Calculated properties

Crystal & Symmetry & System & Method & Remark & Result \\
\hline
gaseous Cu(acac)(NCMe)⁺ & - & doublet, cation of: (acetonitrile)(acetylacetonato)copper & ωB97X-D3(BJ) & - & zero-point energy 4.393 eV \\
a-Si$_3$N$_4$ with 4.3 NH$_2$/nm² and 4.3 NH/nm² & - & reaction FC6H4NH2 → C6H5FN* + H* (by N-H scission, opening one of the surface's Si-N bonds), 1.16 nm² supercell, gas pressure 10 Pa & transition-state theory on ωB97M-V//r2SCAN+rVV10 & r2SCAN+rVV10 missed its lab check on sticking probabilities; a lower path may exist; its edge-sharing tetrahedra may be unusually reactive; one patch of a glass that a learned potential made; the adsorbed and transition states count from slightly different forms of the surface; the slab has a lower form & Arrhenius activation energy of the reaction from the adsorbed state (250 °C) 1.57 eV; log10 of the rate constant of the reaction from the adsorbed state in s⁻¹ (250 °C) -3.0; log10 of the forward rate per site in s⁻¹, ignoring the reverse reaction (250 °C) -8.5 \\
hexagonal Re & P6$_3$/mmc, hexagonal & (10-11) coherent twin boundary & PBEsol on r2SCAN geometries & not checked against measurements & fault energy 405 mJ/m² \\
initially bare α-Al2O3(0001), after replacing 2.9 O per nm² by 2 Br each & - & removal of one surface atom as AlBr3(g), 1.37 nm² cell & RPBE//r2SCAN+rVV10 & not checked against measurements; a rebuilt layer, which a real surface needn't reach; an upper bound & removal energy (at the easiest site found, with any ligands taken from the surface) 4.09 eV \\
monoclinic InGaZnO$_4$ (indium gallium zinc oxide) & P2/m, monoclinic & Zn$_{Ga}$, Ga and Zn ordered in rows, charge +1, spin 1, about Cs symmetry, nucleus: Zn with 4 O at 1.94 to 1.99 Å, 2.47 Å from the atom with the most spin, mean of 2 alike & DD-PBE0 on HSE06 geometries & the sign means little, as η is near 1 & quadrupole coupling eQVzz/h of ⁶⁷Zn 6.03 MHz \\
formation of TaNBr* and HBr* from TaNBr$_2$* and H* on the nitrogen-terminated (10-11) facet of ε-TaN & - & - & optB88-vdW//rev-vdW-DF2 & the same calculation in rev-vdW-DF2 missed its lab check; only an estimate, as no saddle converged; the top lies below the separated reactants or products & activation barrier from the separately adsorbed reactants 2.42 eV \\
gas-phase reaction Mo(NEt2)6 + NH3 → Mo(NH2)(NEt2)5 + HNEt2 & - & - & ωB97M(2)//PBE0-D3(BJ) & not checked against measurements; a species has a lower, rearranged form; the barrier from the reactants' complex may be much higher & activation enthalpy at 298 K (one step, from separated reactants) 296.3 kJ/mol \\
pristine (-111) facet of m-ZrO$_2$ & - & Cl atom (bonded to Hf, and to Zr of the surface; one of 2 alike) of intact adsorbed HfCl4, surface coverage 0.75 nm⁻² & r2SCAN ΔSCF on r2SCAN+rVV10 geometries & its lab check passed, but had no case like this; partly dissociated, with a bond stretched by over 18% & core-level Cl 2p3/2 binding energy (from the vacuum level of the adsorbate-free surface, calibrated to one measured line) 203.55 eV \\
an adlayer of CHC on Si/Ti-terminated C54-TiSi2(131) (axes a < b < c) & - & 1.11 nm² cell & r2SCAN+rVV10//rev-vdW-DF2 & not checked against measurements & mean formation energy per adsorbate (0.9 per nm², against CH4(g) and H2(g)) 2.72 eV; mean formation energy per adsorbate (1.8 per nm², against CH4(g) and H2(g)) 2.71 eV; mean formation energy per adsorbate (2.7 per nm², against CH4(g) and H2(g)) 2.79 eV; mean formation energy per adsorbate (4.5 per nm², against CH4(g) and H2(g)) 2.99 eV; mean formation energy per adsorbate (5.4 per nm², against CH4(g) and H2(g)) 3.09 eV \\
isolated neutral N–Co diatomic system & - & different orbitals for different spins, lowest state found & scalar-relativistic r2SCAN & - & net number of unpaired spins (1 Å apart) 2; net number of unpaired spins (1.1 Å apart) 2; net number of unpaired spins (1.2 Å apart) 2; net number of unpaired spins (1.3 Å apart) 2; net number of unpaired spins (1.4 Å apart) 4 \\
gas-phase dissociation NiCp(allyl) → Ni(allyl) + Cp & - & - & r2SCAN-D4//ωB97X-D3(BJ) & not checked against measurements & bond dissociation energy at 0 K 4.20 eV \\
monoclinic ordered Sc$_{0.125}$Al$_{0.875}$N & Cm, monoclinic & Cr$_{Sc}$, atomically ordered alloy & r2SCAN with HSE06 band edges & less sure for a partly filled d or f shell; a charge may not be stable; the host's gap may be too narrow; this method missed its lab check & transition level above valence band (-1/-2) 5.16 eV; transition level below conduction band (-1/-2) 0.19 eV \\
clean GaN(10-10) & - & surface Ga atom (bonded to 3 N, and to N of the adsorbate; level with the adsorbate-free surface's top heavy atom; Ga-N 1.87 to 1.98 Å, Ga-adsorbate N 2.04 Å; one of 2 alike) beside the adsorbed product of the step Hf(NMe2)4 → Hf(NMe2)3* + NMe2*, surface coverage 1.01 nm⁻² & r2SCAN ΔSCF on r2SCAN+rVV10 geometries & its lab check passed, but had no case like this; the product may have lower forms & core-level Ga 2p3/2 binding-energy shift (relative to the substrate's own line) 0.09 eV; initial-state part of the Ga 2p3/2 shift (relative to the substrate's own line) 0.03 eV; final-state (screening) part of the Ga 2p3/2 shift (relative to the substrate's own line) 0.06 eV \\
Σ5 (790)/(11 -3 0)[001] asymmetric tilt grain boundary in bcc W & - & - & r²SCAN & not checked against measurements & work of separation to the crystal's plain, relaxed faces 5.00 J/m²; work of cleaving the perfect crystal on the boundary's planes 7.91 J/m² \\
amorphous Si$_{28}$B$_{24}$N$_{54}$C$_8$H$_{10}$ cell representing SiBCN with 8 at.% H & - & reaction B-C + H2O → B-OH + H-C of one molecule with one B-C bond, at one 1.6 Å bond picked as typical, with the attacked B bonded to 2 N and 1 C, and the leaving C to 4 B at angles of 108°, 118° and 119° to the bond, in the product & r2SCAN+rVV10 & the glass is a bond-switching model & Bader charge of the attacked B 2.33 e; Bader charge of the leaving C -1.97 e; Bader charge of the molecule's O -1.44 e; Bader charge of the transferred H 0.01 e \\
amorphous Ru$_{70}$Ta$_{30}$ with one Ru atom replaced by Rh & - & unweighted average over sites & RPBE on r2SCAN geometries & the same calculation in r2SCAN missed its lab check; a learned potential made the glass; sites were chosen for an easy hop of the host's atom & activation energy of the vacancy hop relative to Ru's own (barrier difference less binding) -0.16 eV \\
polar orthorhombic (Pca2_1) HfO$_2$, Si on 6.25% of cation sites, uncompensated O vacancies on 3.12% of O sites & - & zero stress, one Hf$_{30}$Si$_2$O$_{62}$ special quasirandom structure (SQS) & r2SCAN+rVV10 & - & mean Bader charge of Si 3.31 e; mean Bader charge of Hf 2.64 e; mean Bader charge of O -1.39 e \\
gas-phase elimination of atomic bromine from MnBr(CO)⁺ yielding Mn(CO)⁺ & - & - & ωB97M-V//ωB97X-D3(BJ) & not checked against measurements & dissociation energy at 0 K 3.29 eV \\
gaseous GeCl3(NC4H8)⁻ & - & doublet, anion of: trichloro(pyrrolidino)germane & ωB97X-D3(BJ) & - & Hirshfeld charge on the Ge atom 0.28 e; least positive Hirshfeld charge on one Cl atom -0.34 e; most positive Hirshfeld charge on one Cl atom -0.29 e; Hirshfeld charge on the pyrrolidino ligand -0.31 e; Hirshfeld spin population on the Ge atom 0.45; lowest Hirshfeld spin population on one Cl atom 0.09 \\
H$_2$O/F⁻ ligand exchange in water ([GaF$_5$(H$_2$O)]²⁻ → [GaF$_6$]³⁻) & - & - & PBE0-D3(BJ)/SMD//B3LYP-D4 with 12 explicit outer waters & the same calculation in ωB97M-V/SMD missed its lab check; the method's mean absolute error on like measurements is 2.2 log units & log10 of the binding constant at 25 °C -0.5 \\
(111) face of TiN with a complete NH adlayer in the bulk-continuation nitrogen sites & - & reaction N-H* + MoCl5 → N-MoCl4* + HCl, 0.93 nm² supercell, gas pressure 10 Pa & transition-state theory on rev-vdW-DF2//r2SCAN+rVV10 & this method missed its lab check on sticking probabilities; a lower path may exist; crowded by its periodic images; the adsorbed molecule is an ion & Arrhenius activation energy of the reaction from the adsorbed state (250 °C) 1.47 eV; log10 of the rate constant of the reaction from the adsorbed state in s⁻¹ (250 °C) -2.3 \\
otherwise hydrogen-terminated Si(110) surface & - & band of the antisymmetric Si-H stretch of SiH2 bonded to Cl and Ge (one mode per cell) at the reacting site after the step SiH2Cl2(g) → SiH2Cl* + Cl* (at two bonded surface atoms (bare Ge and bare Ge)), simulation cell of 1.3 nm² & rev-vdW-DF2 & not checked against measurements; the product may have lower forms & infrared intensity (per cell, field normal to the surface) 0.1 km/mol \\
gas-phase reaction Si(CH3)3(OCH3) + cyclo[NHSiH2NHSiH2] → Si(CH3)3(NHSiH2NHSiH2OCH3) & - & second reactant: a molecular model of a silazane ring of two Si; surface modeled: silicon nitride & ωB97X-D3(BJ) & a structure keeps a stray imaginary mode & Si-N distance (reacting bond in the second reactant) 1.73 Å; Si-N Mayer bond order (reacting bond in the second reactant) 1.05; Hirshfeld charge on the Si at the reaction site in the second reactant 0.42 e \\
zinc-blende GaP & - & As$_{Ga}$ & DD-RSH-CAM & - & emission width at 300 K (hole capture at charge 0) 0.29 eV \\
gaseous RhF2⁺ & - & triplet, cation of: rhodium difluoride & B2GP-PLYP-D3(BJ)//ωB97X-D3(BJ) & - & electronic energy of the quintet relative to the triplet 0.40 eV \\
gas-phase DEA reaction GeH$_3$F + e⁻ → GeH$_2$F + H⁻ & - & - & B2GP-PLYP-D3(BJ)//ωB97X-D3(BJ) & not checked against measurements & thermochemical threshold energy at 0 K 3.01 eV \\
the gas-phase ion-pair formation e⁻ + Mo(CF3)F5 → Mo(CF3)F4⁺ (rearranged) + F⁻ + e⁻ & - & - & r2SCAN-D4//ωB97X-D3(BJ) & not checked against measurements & thermochemical threshold energy at 0 K 10.04 eV \\
a free-standing (001) film of 10 cation layers cut from rutile (P42/mnm) TiO2 & - & at -2% biaxial strain, bare & r2SCAN+rVV10 & not checked against measurements; these methods wrongly put other TiO2 phases below rutile & energy relative to the bulk rutile (P42/mnm) phase without strain 453.4 meV per cation; energy of the equally strained crystal that it was cut from relative to the bulk rutile (P42/mnm) phase without strain 31.2 meV per cation \\
elementary step IrF$_6$* + H* → IrF$_5$* + HF* on Ir(111) & - & - & r2SCAN+rVV10//rev-vdW-DF2 & this method puts whole depositions too far uphill & reaction energy (each species adsorbed separately) -0.58 eV \\
gaseous SnMeF3 & - & name: trifluoro(methyl)tin & ωB97M-V without VV10//ωB97X-D3(BJ) & - & dipole moment 4.64 D \\
gas-phase reaction In(NHtBu)3 → In(NHtBu)2 + NHtBu & - & - & a collision-limit estimate on r2SCAN-D4//PBE0-D3(BJ) & not checked against measurements & log10 of an upper bound on the high-pressure rate constant in s⁻¹ (200 °C) -5.9; log10 of an upper bound on the high-pressure rate constant in s⁻¹ (300 °C) -1.2; log10 of an upper bound on the high-pressure rate constant in s⁻¹ (400 °C) 2.0 \\
CH3O adsorbed on Si-terminated TaSi2(10-12) & - & - & r2SCAN+rVV10//rev-vdW-DF2 & the same calculation in rev-vdW-DF2 missed its lab check & formation energy (against CH4(g), H2O(g) and H2(g)) -0.22 eV \\